[r²SCAN] Rh2Pt7 [P-31m]: lattice constant a = 4.788 Å, lattice constant c = 6.776 Å, density = 19.39 g/cm³, mean distance to the nearest neighbour = 2.745 Å, shortest distance between two atoms = 2.745 Å
[r²SCAN] intermetallic Pd₁₃Ni₂ [P1̄, no. 2]: density of states within about 0.4 eV of the Fermi level = 1.127 states/eV per atom, spin polarisation near the Fermi level = -38.50 %, largest spin moment on one atom = 1.245 μB
[GAM] SrSiAs2O8, (100) film, about 12 Å thick (on the ordered crystal's own axes): work function = 7.1 eV
[r²SCAN] intermetallic TiCuSn₄ [P4/mcc, no. 124], W replacing Ti, 1 out of 4: substitution energy = 1.0 eV
[optB88-vdW] intermetallic Sc₆RuBi₂ [P6̄2m, no. 189], neutral Sc vacancy defect (12-fold site), 27-atom cell, chemical potentials of the pure elements (remark: doubtful: it includes the strain energy of another functional's geometry): formation energy = 1.8 eV
[vdW-DF2] purple gold (AuAl₂), (3 1 1)-oriented surface, 9.1 Å thick: work function = 4.8 eV
[HSE06] intermetallic Ba₄Au₃Zn [Pmm2, no. 25], Ga replacing Zn, 1 out of 4: density of states within about 0.4 eV of the Fermi level = 0.627 states/eV per atom
[r2SCAN+rVV10] intermetallic Pt₂Sn₃ [P6₃/mmc, no. 194], W replacing Sn (10-fold site), with 5.56% tungsten: density of states within about 0.4 eV of the Fermi level = 0.348 states/eV per atom